Relaxed structures from a DFT study of the reaction N-SiH2(NHtBu)* + H → N-SiH(NHtBu)* + H2 (hydrogen abstraction by a radical; following N-H* + SiH2(NHtBu)2 → N-SiH2(NHtBu)* + tBuNH2; the grafted Si is bonded to one NH of the surface) on β-Si3N4(0001) with 6.0 NH2 and 6.0 NH per nm²

They can include metastable forms, forms that only their symmetry keeps from distorting, and reference structures, such as a clean host or a free molecule. Many lattices were held, and may come from another functional. Learned potentials proposed many of the starting structures, and made any amorphous part.

A slab (4 C, 55 H, 70 N and 46 Si atoms, net moment 1 μB), relaxed in r2SCAN+rVV10 with the first 60 atoms held:
175
Lattice="13.1581 0 0 -6.5791 11.3953 0 0 0 27.5" pbc="T T F"
H 10.907 0.976 6
H 6.859 1.361 6
H 1.971 1.461 6
H 4.328 4.775 6
H 0.28 5.159 6
H 8.55 5.26 6
H -2.251 8.573 6
H 6.859 8.958 6
H 1.971 9.058 6
H 4.546 1.866 6.36
H -0.657 2.727 6.36
H 9.268 3.005 6.359
H -2.033 5.664 6.36
H 5.922 6.525 6.36
H 2.69 6.803 6.359
H 4.546 9.463 6.36
H -0.657 10.323 6.36
H -3.89 10.602 6.359
N 8.772 0 7.197
Si 10.487 0.212 7.197
Si 7.731 1.378 7.197
Si 1.52 2.207 7.197
N -0.203 2.392 7.197
N 4.609 2.426 7.197
N 8.752 2.779 7.197
N 2.193 3.798 7.197
Si 3.908 4.011 7.197
Si 1.152 5.177 7.197
Si 8.099 6.006 7.197
N -1.97 6.225 7.197
N 6.376 6.19 7.197
N 2.173 6.577 7.197
N -4.386 7.597 7.197
Si -2.672 7.809 7.197
Si 7.731 8.975 7.197
Si 1.52 9.804 7.197
N -0.203 9.989 7.197
N 4.609 10.023 7.197
N -4.406 10.375 7.197
N 4.386 0 8.649
N 10.985 1.02 8.649
N 1.97 1.372 8.649
N 6.782 1.406 8.649
Si 5.059 1.591 8.649
Si -1.152 2.42 8.649
Si 9.251 3.586 8.649
N -2.193 3.798 8.649
N 4.406 4.818 8.649
N 0.203 5.205 8.649
N 8.549 5.171 8.649
Si -1.52 5.39 8.649
Si 5.427 6.218 8.649
Si 2.672 7.384 8.649
N 4.386 7.597 8.649
N -2.173 8.617 8.649
N 1.97 8.969 8.649
N 6.782 9.003 8.649
Si 5.059 9.188 8.649
Si -1.152 10.017 8.649
Si -3.908 11.183 8.649
N 8.772 -0.001 10.132
Si 10.493 0.201 10.102
Si 7.738 1.391 10.102
Si 1.505 2.208 10.102
N -0.219 2.392 10.094
N 4.617 2.413 10.094
N 8.761 2.792 10.094
N 2.193 3.799 10.132
Si 3.914 3.998 10.1
Si 1.159 5.189 10.102
Si 8.086 6.007 10.102
N -1.962 6.212 10.094
N 6.361 6.191 10.094
N 2.182 6.59 10.095
N -4.386 7.598 10.132
Si -2.665 7.797 10.102
Si 7.738 8.988 10.102
Si 1.506 9.805 10.101
N -0.218 9.988 10.092
N 4.616 10.009 10.096
N -4.4 10.39 10.094
N 4.385 0.001 11.641
N 10.992 1.001 11.555
N 1.951 1.377 11.555
N 6.796 1.422 11.555
Si 5.077 1.585 11.554
Si -1.163 2.409 11.556
Si 9.246 3.602 11.557
N -2.193 3.799 11.647
N 4.413 4.801 11.554
N 0.216 5.222 11.556
N 8.532 5.176 11.555
Si -1.505 5.386 11.556
Si 5.419 6.206 11.555
Si 2.669 7.399 11.556
N -2.168 8.6 11.555
N 1.951 8.971 11.557
N 6.795 9.019 11.557
Si 5.075 9.185 11.558
Si -1.166 10.007 11.551
Si -3.912 11.2 11.554
N 4.387 7.596 11.653
N -0.155 2.426 12.935
N 4.562 2.447 12.934
N 8.75 2.728 12.938
N 6.426 6.224 12.936
N -2.016 6.253 12.937
N 2.184 6.519 12.944
N -0.161 10.025 12.928
N 4.555 10.051 12.938
N -4.402 10.325 12.937
Si 10.475 0.235 13.023
Si 7.718 1.368 13.024
Si 1.538 2.21 13.018
Si 3.902 4.018 13.013
Si 1.144 5.157 13.019
Si 8.121 6.009 13.018
Si -2.678 7.827 13.02
Si 7.728 8.963 13.017
Si 1.531 9.819 13.009
N 8.771 0.004 13.181
N 2.197 3.799 13.182
N -4.383 7.599 13.182
H 4.147 1.814 13.619
H 9.507 2.679 13.623
H -0.495 3.107 13.616
H -2.434 5.619 13.62
H 2.967 6.425 13.596
H 6.089 6.908 13.615
H 4.186 9.417 13.645
H -3.641 10.276 13.617
H -0.503 10.697 13.617
N 10.919 1.146 14.416
N 6.721 1.288 14.425
N 2.1 1.379 14.425
N 4.355 4.925 14.411
N 0.139 5.092 14.421
N 8.679 5.177 14.425
H 1.741 7.964 14.361
N -2.239 8.73 14.425
N 6.724 8.896 14.423
N 1.984 8.954 14.444
H 11.9 1.36 14.536
H 5.34 5.133 14.521
H 1.792 0.425 14.556
H 6.052 2.025 14.594
H 8.373 4.223 14.562
H -0.528 5.84 14.554
H -1.261 8.947 14.57
H 6.078 9.66 14.571
H 10.501 0.811 15.276
H 7.167 0.965 15.274
H 2.035 1.912 15.282
H 3.948 4.594 15.275
H 0.623 4.871 15.281
H 8.63 5.712 15.282
H -2.679 8.421 15.281
H 7.215 8.662 15.276
H 4.114 7.57 15.58
Si 1.911 9.58 16.044
H 2.958 10.647 16.158
H 2.426 5.855 16.333
C 4.376 7.744 16.627
H 4.71 8.781 16.735
H 5.219 7.09 16.867
N 2.088 8.362 17.237
C 2.735 6.008 17.37
H 3.532 5.296 17.615
C 3.204 7.454 17.557
H 1.318 8.258 17.883
H 1.88 5.794 18.02
C 3.631 7.675 19.01
H 3.973 8.704 19.151
H 4.441 6.995 19.292
H 2.792 7.499 19.691
